First-principles data

Compound; Symmetry; Functional; Remark; Formation energy [eV/atom]
NbZnF6; Fm-3m; TM; doubtful: it includes the strain energy of another functional's geometry; -2.68
4H-NbSe2; P-6m2; SCAN+rVV10; doubtful: it includes the strain energy of another functional's geometry; -0.93
AuNi2Sn2; Pmma; TM; doubtful: it includes the strain energy of another functional's geometry; -0.30
SnTiBa2O6; Fm-3m; DFT (PBEsol); -; -2.75
Mn2BaNP; Cmcm; MACE-MPA-0 (machine-learned potential); not the ground state; -0.51
CdHf; P4/nmm; SevenNet-l3i5 (machine-learned potential); -; -0.10
ScNa2SbSe2S2; P2/m; PET-MAD-S 1.6 (machine-learned potential); -; -1.33
ordered In4BiAs0.5P1.5; Pm; r2SCAN meta-GGA; -; -0.09
MoHgF6; P6_3/mmc; r2SCAN+rVV10; doubtful: it includes the strain energy of another functional's geometry; -2.31
CdLaCsCl6; P312; MACE-MPA-0 (machine-learned potential); -; -2.03
Cs2CuAuCl2Br4; I4/mmm; DFT-LDA; doubtful: it includes the strain energy of another functional's geometry; -1.20
tetragonal Ta2Bi2PbO9; -; DFT (PBEsol); -; -2.14
Cs4Ag2PAs; Amm2; HSE06 hybrid DFT; -; -0.37
SBr3; Cm; r2SCAN+D3(BJ); -; -0.17
Zr2Hf3N4; C2/m; WC; doubtful: it includes the strain energy of another functional's geometry; -1.95
Ni6FeW; P4/mmm; PET-OMat-S (machine-learned potential); -; -0.04
C4H6P10; P2_1/c; r2SCAN+D3(BJ); -; 0.29
NiNa3O2; P4_2/mnm; mBEEF; -; -1.25
TaGe2; Pnma; r2SCAN meta-GGA; -; -0.15
Pt2ZrSi2; I4/mmm; DFT (PBEsol); -; -0.89
UPSe; P4/nmm; DFT (PBEsol); -; -0.95
Ni3La2; P-3m1; DFT (PBEsol); -; -0.21
Sc2KRbSb2O; I4mm; WC; doubtful: it includes the strain energy of another functional's geometry; -1.39
Pt5AuP; P4/mmm; SCAN; doubtful: it includes the strain energy of another functional's geometry; -0.20
CdNi5P; P4/mmm; DFT-LDA; -; -0.26
SrSbAsO6; P-31m; MACE-MPA-0 (machine-learned potential); -; -1.99
Sn4AgPd15; P4/mmm; SG4; -; -0.45
Sc2GeTe; P3m1; OFR2; -; -1.01
CePt2Zn3; P6/mmm; MS1; doubtful: it includes the strain energy of another functional's geometry; -0.70
BeNaKGeF6; R3; DFT (PBEsol); -; -2.67
OsRuLaSi2; I-4m2; r2SCAN meta-GGA; -; -0.86
Sc3Y5Sb8; R-3m; r2SCAN meta-GGA; -; -1.29